First-principles data

We ran GGA-PBE on ZnS in Fm-3m (at 12 gigapascals) (remark: doubtful) and found that its density of states within about 0.2 eV of the Fermi level is 0.093 states/eV per atom.

We ran r²SCAN on ScNbNi<sub>2</sub> in Pm and found that its density of states within about 0.2 eV of the Fermi level is 0.658 states/eV per atom and its mean Fermi velocity is 2.137 10⁵ m/s.

We ran GGA-PBEsol on HfCrTiN3 in P3m1 (remark: not the ground state) and found that its density of states within about 0.2 eV of the Fermi level is 0.369 states/eV per atom, its spin polarisation near the Fermi level is -1.08 % and its largest spin moment on one atom is 1.945 μB.

When BaAl<sub>4</sub> in I4/mmm (at 2 gigapascals) is calculated with GGA-PBEsol, the density of states within about 0.2 eV of the Fermi level is 0.263 states/eV per atom.

When PdCuAuBi in F-43m (at 5 gigapascals) is calculated with GGA-PBE, the density of states within about 0.2 eV of the Fermi level is 0.269 states/eV per atom and the mean Fermi velocity is 8.733 10⁵ m/s.

We ran GGA-PBEsol on Mg<sub>2</sub>Ag<sub>3</sub>In<sub>3</sub> in P-6m2 (under biaxial strain of -1.2% in the (0001) plane) and found that its density of states within about 0.2 eV of the Fermi level is 0.293 states/eV per atom.

When Be<sub>2</sub>YNbSi<sub>2</sub> in P-3m1 (under biaxial strain of -1% in the (0001) plane) is calculated with GGA-PBE, the density of states within about 0.2 eV of the Fermi level is 0.203 states/eV per atom.

When Co<sub>2</sub>Ni<sub>2</sub>SiGe in P3m1 is calculated with MS2, the density of states within about 0.2 eV of the Fermi level is 0.482 states/eV per atom, the spin polarisation near the Fermi level is -14.39 % and the largest spin moment on one atom is 1.242 μB.

We ran GGA-PBE on Zr<sub>2</sub>NbN<sub>3</sub> in Immm (+2.4% equibiaxial strain in (001), other strain components zero) and found that its density of states within about 0.2 eV of the Fermi level is 0.385 states/eV per atom, its energy relative to the unstrained cell is 24.19 meV/atom and its mean in-plane stress, positive in tension is 13.24 GPa.

We ran DFT-LDA on Zr<sub>6</sub>FeTe<sub>2</sub> in P-62m (+0.75% [0001]/[11-20] shear strain) and found that its density of states within about 0.2 eV of the Fermi level is 0.905 states/eV per atom.

We ran GGA-PBEsol on MnFe<sub>5</sub> in P-3m1 (under biaxial strain of +0.75% in the (0001) plane) and found that its density of states within about 0.2 eV of the Fermi level is 1.071 states/eV per atom, its spin polarisation near the Fermi level is 45.79 %, its largest spin moment on one atom is 2.113 μB and its mean in-plane stress, positive in tension is 3.584 GPa.

We ran GGA-PBE on PdCu5 in C2/m and found that its density of states within about 0.2 eV of the Fermi level is 0.307 states/eV per atom.

When PtNi<sub>2</sub>Al<sub>3</sub> in Fmm2 (-2.4% strain applied along the [100] axis) is calculated with optB88-vdW, the density of states within about 0.2 eV of the Fermi level is 0.405 states/eV per atom.

When TiTa<sub>2</sub>Si<sub>6</sub> in C222 (ε = -3% along [010], all other strain components zero) is calculated with GGA-PBEsol, the density of states within about 0.2 eV of the Fermi level is 0.225 states/eV per atom, the energy relative to the unstrained cell is 16.60 meV/atom and the uniaxial stress, positive in tension is -12.91 GPa.

When HgZnBiCl in P3m1 is calculated with GGA-PBE, the density of states within about 0.2 eV of the Fermi level is 0.241 states/eV per atom and the mean Fermi velocity is 4.135 10⁵ m/s.

When LiGaGe in P6<sub>3</sub>mc (under biaxial strain of +2% in the (0001) plane) is calculated with PBE+D3(BJ) (remark: doubtful), the density of states within about 0.2 eV of the Fermi level is 0.107 states/eV per atom.

We ran optB86b-vdW on VWGe2Si2 in P4/mmm (+2% biaxial strain in the (001) plane) and found that its density of states within about 0.2 eV of the Fermi level is 0.374 states/eV per atom, its energy relative to the unstrained cell is 12.82 meV/atom and its mean in-plane stress, positive in tension is 7.106 GPa.

We ran MS2 on MoAs in I4<sub>1</sub>md and found that its density of states within about 0.2 eV of the Fermi level is 0.644 states/eV per atom and its mean Fermi velocity is 3.667 10⁵ m/s.

We ran optB88-vdW on PtSiCSn in P3m1 (under biaxial strain of +0.75% in the (0001) plane) and found that its density of states within about 0.2 eV of the Fermi level is 0.377 states/eV per atom, its energy relative to the unstrained cell is 1.265 meV/atom and its mean in-plane stress, positive in tension is 0.965 GPa.

When LuYZrTa in Pmm2 is calculated with GGA-PBEsol, the density of states within about 0.2 eV of the Fermi level is 0.973 states/eV per atom and the mean Fermi velocity is 2.534 10⁵ m/s.

When TaMoS<sub>3</sub>Se in P3m1 (+1% strain applied along the [1-100] axis) is calculated with rev-vdW-DF2, the density of states within about 0.2 eV of the Fermi level is 0.429 states/eV per atom, the energy relative to the unstrained cell is 0.935 meV/atom and the uniaxial stress, positive in tension is 1.689 GPa.

We ran DFT-LDA on ZrAg in Pm-3m and found that its density of states within about 0.2 eV of the Fermi level is 1.440 states/eV per atom, its mean Fermi velocity is 3.037 10⁵ m/s and its energy relative to the P4/nmm structure is 136.0 meV/atom.

When Pt<sub>3</sub>Ni<sub>3</sub>As<sub>2</sub> in P-4m2 is calculated with r²SCAN, the density of states within about 0.2 eV of the Fermi level is 0.974 states/eV per atom.

When FePtPd<sub>2</sub> in Fm-3m is calculated with GGA-PBE, the density of states within about 0.2 eV of the Fermi level is 0.787 states/eV per atom, the mean Fermi velocity is 3.096 10⁵ m/s, the spin polarisation near the Fermi level is -21.37 % and the largest spin moment on one atom is 3.424 μB.

When CsCl-type CoGa is calculated with GGA-PBE, the density of states within about 0.2 eV of the Fermi level is 0.622 states/eV per atom.

We ran revPBE on an isolated sheet of NbSe<sub>2</sub> (uniaxially strained in-plane by -1.2%, normal to a shortest lattice vector) and found that its density of states within about 0.2 eV of the Fermi level is 0.914 states/eV per atom, its energy relative to the unstrained cell is 1.255 meV/atom and its uniaxial stress, positive in tension is -0.889 N/m.

When PtAl<sub>7</sub> in Cmmm is calculated with WC (remark: doubtful: the k-mesh, or the interpolation on it, may be too coarse), the density of states within about 0.2 eV of the Fermi level is 0.357 states/eV per atom.

When Sc<sub>2</sub>ZnPb in P4/mmm (+1.5% strain applied along the [100] axis) is calculated with GGA-PBEsol, the density of states within about 0.2 eV of the Fermi level is 0.655 states/eV per atom, the mean Fermi velocity is 3.141 10⁵ m/s, the energy relative to the unstrained cell is 0.300 meV/atom and the uniaxial stress, positive in tension is 0.252 GPa.

We ran GGA-PBE on PtCoB<sub>2</sub> in Pmn2<sub>1</sub> (with the lattice vectors of FeCoB<sub>2</sub>) and found that its density of states within about 0.2 eV of the Fermi level is 0.535 states/eV per atom.

We ran DFT-LDA on Ni2CuSn in F-43m and found that its density of states within about 0.2 eV of the Fermi level is 0.575 states/eV per atom and its mean Fermi velocity is 6.001 10⁵ m/s.

When Ca2LaNbO6 in P4/mmm is calculated with GGA-PBE, the density of states within about 0.2 eV of the Fermi level is 0.179 states/eV per atom.

When B2 YZn is calculated with LAK, the density of states within about 0.2 eV of the Fermi level is 0.802 states/eV per atom and the mean Fermi velocity is 4.428 10⁵ m/s.